DFT results

1. alpha-Al2O3 (R-3c), H on O's site, charge -1, H relaxed off the site, like an interstitial beside a vacancy: r2SCAN meta-GGA smallest eigenvalue of the on-site force-constant matrix of H 4.5 eV/Å², intermediate principal value of the onsite force-constant tensor Φii of the hydrogen atom 6.7 eV/Å², H self-force constant along the stiffest principal axis 16.3 eV/Å²
2. stepped Si(001)-2x1:H surface, SB steps, no rebonding at the edge, reaction Si2H6(g) + H* → SiH3* + SiH4(g) (exchange with a surface group; the molecule's Si atom gives one of its own H atoms to the leaving group, and takes the surface's) at a surface Si atom at a step's edge, 4.73 nm² cell: HSE06-D3(BJ)//r2SCAN+rVV10 (remark: not checked against measurements) adsorption energy before reaction (negative if bound) -0.43 eV, energy of the separated products relative to the separated reactants -0.26 eV, energy of the adsorbed products relative to the separated reactants, before desorption -0.55 eV, desorption energy E_des (gaseous product) 0.29 eV
3. amorphous oxide with a metal composition of In:Ga:Zn = 2:1:1, O atom (bonded to 1 In, 1 Ga and 1 Zn; 2.74 Å from the defect) (the lower in coupling of 2 such) at an O vacancy (charge +2; the missing O was bonded to 1 In and 2 Ga; nearest metals In at 2.0 Å, Ga at 2.6 Å, Ga at 2.7 Å, Zn at 3.1 Å and Zn at 3.3 Å): HSE06 on r2SCAN geometries (remark: such values missed their lab check; a learned potential made the glass) ¹⁷O C_Q 4.86 MHz
4. gaseous TiCp(NH2)3⁻, doublet, anion of: triamido(cyclopentadienyl)titanium: ωB97X-D3(BJ) maximum N-Ti-N angle 109 °
5. polar Pca2₁ ZrO2 containing Ba on 3.12% of cation sites together with compensating O-site vacancies on 1.56% of O sites, clamped to the polar phase's (111) plane at -3% biaxial strain, in its own lowest orientation, one quasi-random Zr31BaO63 cell: DFT-LDA (remark: not checked against measurements) short lattice constant of the pseudocubic cell 4.966 Å, second-longest pseudocubic lattice parameter 4.998 Å, longest pseudocubic lattice parameter 5.167 Å
6. amorphous oxide with a metal composition of In:Ga:Zn = 1:1:4, O atom (bonded to 1 In and 3 Zn; 3.92 Å from the defect) at an O vacancy holding two H (charge +2; as one H on metal and a hydroxyl; the missing O was bonded to 1 Ga and 2 Zn; nearest metals Ga at 1.8 Å, Zn at 1.9 Å, Zn at 2.9 Å, Ga at 3.3 Å and Zn at 3.4 Å): r2SCAN meta-GGA (remark: not checked against measurements; a learned potential made the glass; without the cell's charged background, about 0.2 eV higher per unit of positive charge; with the core hole its sign may differ) initial-state O 1s core-level shift (CLS) from the mean O binding energy in the defect-free film 0.46 eV, defect-induced initial-state shift in the O 1s binding energy of the same atom 0.41 eV
7. amorphous InGaZnO4 (cooled at 3 K/ps), O atom (bonded to 1 In, 1 Ga and 1 Zn; to 1 In, 2 Ga and 1 Zn without the defect; 1.85 Å from the defect) at interstitial H (charge +1; as a hydroxyl; nearest metals Ga at 2.3 Å, Ga at 2.7 Å, In at 2.8 Å, Zn at 2.9 Å and In at 3.0 Å): HSE06 on r2SCAN geometries (remark: such values missed their lab check; a learned potential made the glass; includes a lasting rearrangement of the glass) ¹⁷O C_Q -2.98 MHz
8. gaseous SiF2(OSiH3), name: difluoro(siloxo)silicon: ωB97M-V without VV10//ωB97X-D3(BJ) permanent electric dipole moment 2.00 D
9. β-Si3N4, Cr substitutional on Si (Cr_Si), charge -2, spin 2, about Cs symmetry, nucleus: N with 2 Si at 1.66 Å and 1 Cr at 1.96 Å, 1.96 Å from the atom with the most spin: HSE06 hybrid DFT smallest-magnitude principal value of the ¹⁴N hyperfine tensor -2.34 MHz, principal component of A(¹⁴N) with the second-largest magnitude -3.33 MHz, largest-magnitude principal component of the nitrogen-14 hyperfine interaction -3.74 MHz, core-polarization contribution to the ¹⁴N isotropic hyperfine coupling constant -0.12 MHz
10. O2 on O-precovered Ru(10-15) (8.9 O/nm²), 1.35 nm² cell: rev-vdW-DF2 (remark: this method missed its lab check on clean surfaces; the layer rearranges into a higher form than its reference, and a lower one may exist; the search may have missed a lower arrangement of the layer) adsorbate binding energy (negative = attractive) -1.71 eV
11. In2O3 (Ia-3) doped on In sites at an atomic ratio La/(La + In) = 6.25% (1.9×10²¹ cm⁻³), periodic array of neutral dopants, site beside 6 O, at the undoped r2SCAN lattice, a competing form, moved to the site beside 6 O, site symmetry -3: r2SCAN meta-GGA (remark: not checked against measurements) energy relative to the preferred form with site symmetry 2 0.03 eV, mean NN distance dNN of La 2.374 Å, La off-center displacement 0.00 Å
12. NiAl (Pm-3m), B on Ni's site: r2SCAN + defect scattering theory (remark: not checked against measurements) residual resistivity per atomic percent in the dilute limit 5.15 μΩ cm per at.%
13. amorphous ternary oxide containing gallium and zinc in a mole ratio of 5 to 1, O atom (bonded to 2 Ga and 1 Zn; 3.73 Å from the defect) at an O vacancy holding one H (charge +1; as H on metal; the missing O was bonded to 2 Ga and 2 Zn; nearest metals Ga at 1.9 Å, Zn at 2.0 Å, Zn at 2.3 Å, Ga at 2.4 Å and Ga at 3.2 Å): r2SCAN meta-GGA (remark: such values missed their lab check; a learned potential made the glass) ¹⁷O C_Q 5.84 MHz, electric field gradient asymmetry parameter 0.57
14. Si-N bond breaking by H2O (H2SO4-assisted, aqueous, Si3N4 cluster model Si(NH2)3-NH2), 3 further explicit waters, etchant at 1 mol/L, its parts already together, associative path: r2SCAN-D4/SMD//B3LYP-D4 (remark: this method missed its lab check; in ωB97M-V/SMD it lies below a neighboring minimum, so is no barrier from that side) Gibbs free energy change from the isolated reactants to the second transition state (hydrogen transfer) at 25 °C -83.8 kJ/mol
15. SiCl4 on clean Nb(110), coverage 0.81 per nm², intact: rev-vdW-DF2 (remark: at best metastable, as a reacted form is lower in r2SCAN+rVV10) shortest Cl(adsorbate)-Nb(surface) bond length 2.88 Å
16. gaseous RuI2, name: ruthenium diiodide: B2GP-PLYP-D3(BJ)//ωB97X-D3(BJ) (remark: not checked against measurements; probably a little low, as the bonds to iodine come out too short) vertical electron affinity EA_v 2.90 eV, vertical detachment energy (VDE) of the anion 2.99 eV